Computed values

HISS predicts that V_O defect in the interface region of a-Al₂O₃ on a-SiO₂ (0.6 Å into the amorphous Al2O3 from interface 1, at a site bonded to 1 Al + 1 Si) (remark: one site in one model; a metastable level in HSE06; a lower structure may be missing; the same calculation in HSE06 missed its lab check) has an Et − Ev (+2/+1), a-Al₂O₃ of 3.98 eV. rev-vdW-DF2 gives substitutional I at a top-layer Si site of the Si-terminated C54-TiSi₂(111) surface (axes a < b < c, I relaxes off the site) (remark: this method missed its lab check on pure metals; the clean surface is partly reconstructed) an incorporation energy of I in place of Si (I supplied by gaseous HI minus ½ H₂, displaced atom going to crystalline Si) of -1.64 eV and an impurity segregation energy, E(this site) − E(same site type 4.4 Å deep) of -4.04 eV. r2SCAN+rVV10 gives wurtzite-type GaN with scandium substituted on 25% of the cation sites ((0001) film at -2% biaxial strain, one quasi-random Ga36Sc12N48 cell, uniform polarization reversal through the layered hexagonal structure) a ferroelectric polarization Ps along c, half of the total reversal 2P_s of 130.9 μC/cm2, a mean anion–cation relative displacement of 1.314 Å and an average dynamical charge per anion along the switching path of -2.92 e. ωB97X-D3(BJ) predicts that gaseous RuF(NH2)⁺ (quartet, cation of: amidofluororuthenium) has an E_ZPE of 0.752 eV, a minimum harmonic frequency ω_min of 109 cm⁻¹ and a highest harmonic vibrational frequency of 3559 cm⁻¹. RPBE gives phosphorus substituting for silicon in cubic NiSi₂ (Fm3̄m) (remark: not checked against measurements; the real crystal may never be dilute in its defects) a ΔEf relative to the most stable P site (Ni-rich limit set by E_f = 0 for a native defect) of 0.00 eV, a ΔEf relative to the most stable P site (Si-rich limit set by E_f = 0 for a native defect) of 0.08 eV and an E_f − E_f,min for P sites at mid-range chemical potentials of 0.00 eV. DFT-r2SCAN gives a Zn atom (neighbours O at 1.90, 2.05 and 2.07 Å; H at 1.74 Å; nearest metal Zn at 2.83 Å; 1.74 Å from the defect) at an O vacancy holding one H (charge 0; as H on metal; the missing O was bonded to 1 In, 1 Ga and 1 Zn; nearest metals Ga at 1.9 Å, In at 2.0 Å, Zn at 2.3 Å, In at 2.8 Å and Ga at 3.0 Å) in amorphous 3:2:1 indium-gallium-zinc oxide (remark: not checked against measurements; a learned potential made the glass; it may ionize in a larger cell; the isotropic part lacks core polarization; this form is never the stable one in HSE06) a ⁶⁷Zn isotropic hf coupling of 35.1 MHz, a smallest-magnitude ⁶⁷Zn A-tensor principal component of 33.3 MHz, an intermediate-magnitude principal value of the ⁶⁷Zn hyperfine tensor of 33.8 MHz and a ⁶⁷Zn HFC tensor principal value of greatest magnitude of 38.3 MHz. r2SCAN with a full core hole gives an O atom (of a hydroxyl; neighbours Zn at 2.00 Å (which has 4 O), In at 2.18 Å (6 O); H at 0.976 Å; 0.98 Å from the defect) at interstitial H (charge +1; as a hydroxyl; nearest metals Zn at 2.4 Å, Zn at 2.4 Å, In at 2.7 Å, In at 3.4 Å and Ga at 3.5 Å) in amorphous 2:2:1 indium-gallium-zinc oxide (1 eV broadening, energy scale calibrated to ZnO's measured peak) (remark: such values missed their lab check; a learned potential made the glass) a photon energy at which the O K-edge absorption cross section first reaches 0.25 Mb of 533.15 eV, a center of gravity of the O K-edge absorption from 528 to 548 eV of 538.98 eV, an O K-edge XANES peak energy (peak 1 of 3) of 535.6 eV, a photon energy of O K-edge absorption peak 2 of 3 of 538.1 eV and an O K-edge XAS peak energy E_peak (3rd of 3) of 542.1 eV. rev-vdW-DF2//r2SCAN+rVV10 predicts that an inhibitor layer of ethanol (bound by EtOH + OH* → C2H5O* + H2O) on Cu2O(100) with 5.6 bridging OH per nm² (a model of copper's native oxide) (1.43 nm² cell) (remark: r2SCAN+rVV10 missed its lab check on layers' densities and losses) has a maximum coverage before sites run out or added molecules gain over 0.5 eV less than the first of 5.6 molecules per nm². rev-vdW-DF2 predicts that the reaction Mo(NH2)Cl* → Mo(NH2)* + Cl* on Mo/N-terminated β-Mo2N(001) (remark: this method missed its lab check; the program warned about an electronic state) has a forward barrier Ea,fwd, referenced to the adsorbed reactant of 0.73 eV. r2SCAN+rVV10//rev-vdW-DF2 gives the reaction Ru(acac)2(CO)2* → Ru(acac)(CO)2* + acac* on Ru(0001) precovered with 1.3 acac per nm² (1.59 nm² cell, acac: acetylacetonate) (remark: the same calculation in rev-vdW-DF2 missed its lab check on clean surfaces' barriers; the barrier may be too high, as the path starts above the reactants' lowest state; the saddle is mainly another motion than the bond's breaking; the clean surface's value is doubtful) a ΔETS relative to the clean surface (gas-phase reference for both) of 0.49 eV. HSE06 (relaxed in HSE06) gives interstitial oxygen in amorphous indium gallium zinc oxide (In:Ga:Zn = 2:1:3) (at a site where it rests at charge 0 as a peroxide ion, with O bonded to Zn at 1.90 Å, Zn at 2.05 Å, and O bonded to Zn at 2.08 Å, Zn at 2.12 Å, In at 2.14 Å) (remark: a learned potential made the glass; not checked against measurements, and a related check on crystals missed; one site in one model) a transition level ε(0/-) measured down from the CBM of 0.83 eV, a transition level ε(-/2-) measured down from the CBM of 1.19 eV, a transition level ε(0/2-) measured from the VBM of 1.31 eV, a transition level ε(0/-) measured from the VBM of 1.50 eV and a transition level ε(-/2-) measured from the VBM of 1.13 eV. HSE06 ΔSCF on r2SCAN geometries predicts that a fluorine–nitrogen defect pair (Fᵢ–N_Ge) in Ge (at the measured lattice, charge 0, atom: N with 3 Ge at 1.94 to 1.96 Å and 1 F at 2.45 Å, part of the defect) (remark: such values missed their lab check; one k-point can split like atoms by about 0.3 eV) has a N 1s core-level binding energy shift relative to substitutional N on the Ge site in charge state -1 of 0.19 eV.